When GeRb2SeTe [P2_1/m] is calculated with r2SCAN meta-GGA, the harmonic mean of the directional hole effective masses is 0.607 mₑ, the arithmetic mean of the Voigt and Reuss shear moduli is 3.75 GPa, the VRH Young's modulus is 10.13 GPa, the Poisson's ratio (Hill) is 0.350 and the polycrystalline longitudinal sound velocity is 2.100 km/s.
We ran DFT-LDA on SrGaTlS4 (strontium gallium thallium sulfide) [P4/nbm] and found that its harmonic mean of the directional hole effective masses is 0.923 mₑ.
We ran optB88-vdW on AsSScSe3 [P1] and found that its harmonic mean of the directional hole effective masses is 0.463 mₑ.
When Cd5HgTe6 (cadmium mercury telluride) [P3m1] is calculated with r2SCAN+D4, the harmonic mean of the directional hole effective masses is 0.188 mₑ.
We ran r2SCAN-L on KBaSb [F-43m] (remark: doubtful) and found that its harmonic mean of the directional hole effective masses is 1.248 mₑ.
We ran AK13 on Rb2K3AgO2Te [Pmm2] (remark: doubtful) and found that its harmonic mean of the directional hole effective masses is 2.969 mₑ.
When Br3Mg3P [Pm] is calculated with GGA-PBEsol (remark: doubtful), the harmonic mean of the directional hole effective masses is 0.602 mₑ.
When Cl4Cs2I2Sn [I4/mmm] is calculated with GGA-PBEsol, the harmonic mean of the directional hole effective masses is 1.049 mₑ, the arithmetic mean of the Voigt and Reuss shear moduli is 5.31 GPa, the VRH Young's modulus is 13.75 GPa, the single-crystal elastic constant C11 is 20.53 GPa, the single-crystal elastic constant C12 is 7.29 GPa and the single-crystal elastic constant C13 is 9.02 GPa.
We ran vdW-DF-cx on Ba4BrSbTe2 [I4/mmm] and found that its harmonic mean of the directional hole effective masses is 0.363 mₑ.
When C2ClFLa2N4 [Pm] is calculated with GGA-PBEsol (remark: doubtful: two programs disagree under PBEsol), the harmonic mean of the directional hole effective masses is 3.492 mₑ.
We ran r2SCAN meta-GGA on AsInSeZn [R3m] and found that its harmonic mean of the directional hole effective masses is 0.132 mₑ.
When CaCdAg4S4 (calcium cadmium silver sulfide) [C2/m] is calculated with SCAN (remark: doubtful), the harmonic mean of the directional hole effective masses is 0.803 mₑ.
We ran r2SCAN-L on Ag2At6AuLi3 [P31m] and found that its harmonic mean of the directional hole effective masses is 0.428 mₑ.
We ran DFT-LDA on NaLi2P (sodium lithium phosphide) [R3m] (remark: doubtful) and found that its harmonic mean of the directional hole effective masses is 0.382 mₑ.
When CaSn2S3 [I4/mmm] is calculated with GLLB-SC, the harmonic mean of the directional hole effective masses is 0.108 mₑ.
When RbCdP (rubidium cadmium phosphide) [P4/nmm] is calculated with optPBE-vdW, the harmonic mean of the directional hole effective masses is 0.529 mₑ, the arithmetic mean of the Voigt and Reuss shear moduli is 15.55 GPa, the VRH Young's modulus is 39.41 GPa, the single-crystal elastic constant C11 is 59.41 GPa and the single-crystal elastic constant C12 is 16.28 GPa.
We ran GGA-PBEsol on Cl2F4FrRu [P-1] (remark: not the ground state; doubtful) and found that its harmonic mean of the directional hole effective masses is 1.897 mₑ.
We ran r2SCAN meta-GGA on CsKAuSb (cesium potassium gold antimonide) [Ama2] (remark: doubtful) and found that its harmonic mean of the directional hole effective masses is 1.325 mₑ.
When Pb2AlTaO6 (lead aluminum tantalum oxide) [Fm-3m] is calculated with GAM, the harmonic mean of the directional hole effective masses is 0.503 mₑ, the arithmetic mean of the Voigt and Reuss shear moduli is 78.67 GPa, the VRH Young's modulus is 203.1 GPa, the single-crystal elastic constant C11 is 226.3 GPa and the single-crystal elastic constant C12 is 129.4 GPa.
When Cl2INa [P6_3/mmc] is calculated with r2SCAN meta-GGA, the harmonic mean of the directional hole effective masses is 1.240 mₑ.
We ran vdW-DF2 on Ge4S3Se2Sr [Immm] (remark: doubtful) and found that its harmonic mean of the directional hole effective masses is 0.207 mₑ.
When AlPSe3Te [P1] is calculated with HSE06 hybrid DFT (remark: doubtful), the harmonic mean of the directional hole effective masses is 0.765 mₑ.
We ran GGA-PBEsol on BaO6Sb2 [Pbam] and found that its harmonic mean of the directional hole effective masses is 1.419 mₑ, its arithmetic mean of the Voigt and Reuss shear moduli is 72.62 GPa, its VRH Young's modulus is 183.5 GPa, its Poisson's ratio (Hill) is 0.264 and its polycrystalline longitudinal sound velocity is 5.924 km/s.
We ran PBEsol+D3(BJ) on BrH2ISr2 [P4mm] and found that its harmonic mean of the directional hole effective masses is 0.623 mₑ, its arithmetic mean of the Voigt and Reuss shear moduli is 24.72 GPa, its VRH Young's modulus is 61.49 GPa, its single-crystal elastic constant C11 is 78.62 GPa and its single-crystal elastic constant C12 is 26.11 GPa.